Mg4AlGa3S10 (space group Cm) by revTPSS (remark: doubtful: it includes the strain energy of another functional's geometry) -> mixing energy relative to Mg2Ga2S5 and Mg2Al2S5 in the P-3m1 structure 0.103 meV atom⁻¹